Simulation summary

compound	space group	system	method	remark	result
4H-SiC	-	Cᵢ–P(C) center, 4H polytype, charge -1, on the C site with 4 Si at 1.88 to 1.90 Å	r²SCAN	-	Bader partial charge q on one silicon atom lying 2.6 Å from the defect center 2.74 e; Bader partial charge q on one silicon atom lying 3.1 Å from the defect center 2.67 e; Bader partial charge q on one silicon atom lying 3.2 Å from the defect center 2.67 e; Bader partial charge q on one carbon atom lying 3.5 Å from the defect center -2.76 e; Bader partial charge q on one silicon atom lying 3.7 Å from the defect center 2.75 e; Bader partial charge q on one carbon atom lying 3.7 Å from the defect center -2.72 e
bare CoSi2(111), ending in a Si-Co-Si trilayer	-	surface Si atom (bonded to 3 Co and Si, and to O of the adsorbate; level with the adsorbate-free surface's top heavy atom) beside intact adsorbed CO2, coverage 0.91 per nm²	r²SCAN on r²SCAN+rVV10 geometries	-	net Bader charge of the silicon atom in the ground state 1.12 e; QTAIM charge of Si in the presence of the core hole, including the hole's charge 0.30 e
(101) face of alpha-cristobalite SiO₂ with 2.4 O-bound trimethylsilyl groups and 2.4 OH groups per square nanometre	-	surface Si atom (bonded to O and 2 C, and to F of the adsorbate; 1.3 Å below the adsorbate-free surface's top heavy atom) beside reacted NF3 (split into CH3F2N (with CH3 from the slab, with no bond to the surface) and F (on Si)), coverage 0.61 per nm²	r²SCAN on r²SCAN+rVV10 geometries	one of several forms of this termination; other products may be lower	net Bader charge of the silicon atom in the ground state 3.02 e; QTAIM charge of Si in the presence of the core hole, including the hole's charge 2.56 e
bare Si(100), with buckled dimers (p(2×2))	-	surface Si atom (bonded to 3 Si, and to N of the adsorbate; 0.3 Å below the adsorbate-free surface's top heavy atom) beside reacted SiH(NMe2)3 (split into C4H13N2Si (on Si) and C2H6N (on Si)), coverage 0.85 per nm²	r²SCAN on r²SCAN+rVV10 geometries	other products may be lower	net Bader charge of the silicon atom in the ground state 0.83 e; QTAIM charge of Si in the presence of the core hole, including the hole's charge -0.28 e
m-ZrO₂	-	Si(Zr)–C(O) center, charge +2, on the O site with 3 Zr at 2.05 to 2.16 Å, atom: Si with 4 O at 1.72 to 1.86 Å and 1 C at 1.85 Å, part of the defect	r²SCAN	-	net Bader charge on Si in the ground state 3.07 e
β-Si3N4(0001) with 6.0 F and 6.0 NH per nm²	-	surface Si atom (bonded to 3 N, and to C of the adsorbate; 1.2 Å below the adsorbate-free surface's top heavy atom) beside reacted AlMe3 (split into C2H6AlF (with F from the slab, with no bond to the surface) and CH3 (on Si)), coverage 0.67 per nm²	r²SCAN on r²SCAN+rVV10 geometries	other products may be lower	net Bader charge of the silicon atom in the ground state 3.02 e; QTAIM charge of Si in the presence of the core hole, including the hole's charge 2.76 e
bare (010) surface of NiSi (space group Pnma, b < a and b < c)	-	surface Si atom (bonded to 4 Ni and Si, and to I of the adsorbate; level with the adsorbate-free surface's top heavy atom; one of 2 alike) beside intact adsorbed SiH2I2, coverage 0.89 per nm²	r²SCAN on r²SCAN+rVV10 geometries	the thin slab distorts; the surface is metastable, as it has a lower form; partly dissociated, with a bond stretched by over 18%; at best metastable, as a reacted form is lower	net Bader charge of the silicon atom in the ground state 0.45 e; QTAIM charge of Si in the presence of the core hole, including the hole's charge -0.34 e
Ta	Im3̄m	Si interstitial migration	r²SCAN	-	q_Bader(Si) at the transition state -1.10 e; local magnetic moment on Si in the transition state 0.0 μB; relaxation volume ΔV_rel at the transition state 21.3 Å3; d_min(Si-Ta) at the TS 2.31 Å
surface-hydroxylated (0001) α-Al₂O₃ (areal density of bridging OH = 15.3 nm⁻²)	-	Si atom (bonded to 2 H and 2 I, and to O of the surface) of intact adsorbed SiH2I2, coverage 0.73 per nm²	r²SCAN on r²SCAN+rVV10 geometries	-	net Bader charge of the silicon atom in the ground state 2.50 e; QTAIM charge of Si in the presence of the core hole, including the hole's charge 1.62 e; screening electrons gained by the adsorbate with the core hole (Bader count, which overstates charge transfer) 0.25
Ti₂AlN	P6₃/mmc	Si interstitial migration	r²SCAN	-	Q_Bader(Si), lowest-energy state -2.95 e; μ(Si) in the lowest-energy state 0.0 μB; defect-induced volume change upon relaxation, lowest-energy state 8.4 Å3; minimum Si-Al distance in the ground state 2.28 Å; minimum Si-Ti distance in the ground state 2.72 Å
zinc-blende SiGe	F4̄3m	Hᵢ–V(Si) center, an ordered alloy, charge -3, atom: Si with 4 Ge at 2.40 to 2.42 Å, 3.8 Å from the defect	r²SCAN	leaves out electrons in basins with no nucleus	net Bader charge on Si in the ground state 0.32 e; Δq_Bader(Si) relative to the pristine bulk -0.03 e
clean TiN(100)	-	Si atom (bonded to O and 3 C) of intact adsorbed SiMe3(OEt), coverage 0.86 per nm²	r²SCAN on r²SCAN+rVV10 geometries	-	net Bader charge of the silicon atom in the ground state 2.89 e